Y3BiS4Se2 (space group Pm, No. 6) was studied in r²SCAN+D3(BJ) (remark: doubtful), where its directional harmonic mean hole mass ⟨1/mh*⟩⁻¹ equals 1.927 m0. ZrNb3C3 (space group R3m) (at 3 GPa) was studied in r2SCAN meta-GGA, where its length of lattice vector a equals 3.164 Å, its lattice constant c equals 31.11 Å, its crystallographic density Dx equals 7.500 g/cm3, its average distance from each atom to its closest neighbor equals 2.214 Å, its d_min(Zr–first shell) equals 2.269 Å and its distance from Zr to its farthest first-shell neighbor equals 2.269 Å. Zn2GaPN4 (space group I-4) (+1% biaxial strain in the (001) plane) was studied in r2SCAN meta-GGA, where its strain energy equals 1.666 meV/atom and its ⟨σ∥⟩ (tension positive) equals 2.495 GPa. rhombohedral BN (under 3 GPa pressure) was studied in PBEsol on HSE06 bands + SOC, where its orientation-averaged electron mobility at room temperature equals 293.2 cm²/(V s), its electron mobility in the ab plane at room temperature equals 343.6 cm²/(V s), its c-axis component of the electron mobility tensor at room temperature equals 192.5 cm²/(V s), its one-third of the trace of the hole mobility tensor at room temperature equals 137.7 cm²/(V s), its hole mobility in the ab plane at room temperature equals 187.1 cm²/(V s) and its 300 K hole mobility along the crystallographic c axis equals 39.00 cm²/(V s). When BN (cubic, F-43m) is measured, the hole mobility is 500 cm²/(V s) (300 K, p-type, acceptor concentration 5e18 cm-3). When BN (cubic, F-43m) at ambient pressure is measured, the electron mobility is 200 cm²/(V s) (300 K). When BN (zincblende, F-43m) is measured, the electron mobility is 200 cm²/(V s) (n-type, highest achieved, donor density 6e16 cm-3).